DFT results

| crystal | symmetry | system | theory | remark | CBM effective mass [mₑ] |
|---|---|---|---|---|---|
| monoclinic Hf2N2O | C2/c | - | DFT (r2SCAN) | - | 0.77 |
| monoclinic In3N8V3 | Pm | (001) biaxial strain, ε = +3.6% | DFT-PBE | doubtful | 0.96 |